Simulation summary

Crystal & Space group & Functional & Remark & Result \\
\hline
YbRhGe & Pnma & r2SCAN & metallic, and in good metals electrons carry most of the heat & ratio of bulk to shear moduli (K/G) 2.43; compressional wave velocity 4.09 km/s; shear wave velocity 2.11 km/s; Debye velocity 2.36 km/s; Θ_D 266 K; minimum phonon thermal conductivity 0.66 W/m·K \\
C₂H₈NO₃P & P2₁2₁2₁, no. 19 & r2SCAN+rVV10 shifted to the HSE06 gap & - & real part of the refractive index for E ∥ a at 589 nm 1.58; refractive index n_b at 589 nm 1.56; refractive index n_c at 589 nm 1.58 \\
NbGa₂Al & I4/mmm, no. 139 & r2SCAN & - & ε″ (interband, 3 eV) 28; ε″ (interband, 5 eV) 19 \\
Ti₃SeBr₄Cl₃ & P3, no. 143 & r2SCAN+U+rVV10 & - & Θ_CW 45 K \\
Cs₂CoRhS₄ & Fddd, no. 70 & r2SCAN+rVV10 & - & NN Co–S separation 2.20 Å; NN Rh–S separation 2.25 Å; NN Cs–S separation 3.52 Å \\
Ti2V2Co & I4/mmm & r2SCAN & - & ΔE_f -0.15 eV atom⁻¹ \\
YAg₆Sn₆ & Immm, no. 71 & r2SCAN & - & NN Ag–Sn separation 2.89 Å; Sn–Sn nearest-neighbor distance 2.93 Å; NN Y–Sn separation 3.28 Å \\
MgScGaO₄ & Imma, no. 74 & r2SCAN & - & magnitude of e²qQ/h at the Sc site 6.40 MHz; position of the highest-frequency peak in the scandium NQR spectrum 1.26 MHz; principal component of the electric field gradient at the gallium site -1.98 ×10²¹ V/m²; Ga-site field-gradient asymmetry parameter 0.77; magnitude of e²qQ/h at the Ga site 8.17 MHz; position of the highest-frequency peak in the gallium NQR spectrum 4.47 MHz \\